DFT results

hybrid DFT (HSE06) gives a Si vacancy with added 2 H near the interface of SiO2 on the polar faces of 4H-SiC (3.2 Å into the 4H-SiC from interface 1, the Si face, (0001), of 4H-SiC against SiO2) (remark: one site in one model; this method missed its lab check) an ε(-1/-2) − E_VBM, 4H-SiC of 2.03 eV.